- ZrNiGe (Pnma): DFT (r2SCAN) bulk modulus 163 GPa
- LaCuGe3 (I4mm): DFT (r2SCAN) bulk modulus 86 GPa
- Cu2In2TiS4 (P42/mcm): r2SCAN+rVV10 bulk modulus 41 GPa
- ZnBeTe2 (Pna2_1): r2SCAN+rVV10 bulk modulus 56 GPa
- Cs6Sn2O7 (P2_1/c): DFT (r2SCAN) bulk modulus 30 GPa
- Hf2BeSi (Amm2): DFT (r2SCAN) bulk modulus 148 GPa
- LiBiSe2 (P-3m1): r2SCAN+rVV10 bulk modulus 41 GPa
- HfV2O6 (C2/m): r2SCAN+U bulk modulus 77 GPa
- Ru2B3 (P6_3/mmc): DFT (r2SCAN) bulk modulus 306 GPa
- NbGaSi (Fdd2): r2SCAN+D4 bulk modulus 163 GPa
- HfTi3RhIr3GeSb3 (R3m): DFT (r2SCAN) bulk modulus 165 GPa
- Sr4HgCdSn2 (R-3m): DFT (r2SCAN) bulk modulus 32 GPa
- PbTeO3 (lead tellurite) (P2_1/c): DFT (r2SCAN) bulk modulus 21 GPa
- ZnIn3AsSe4 (P1): r2SCAN+rVV10 bulk modulus 37 GPa
- Sr2PbTi4SnO12 (Imm2): DFT (r2SCAN) bulk modulus 75 GPa
- AgCrVO3F3 (P2_12_12_1): r2SCAN+U bulk modulus 58 GPa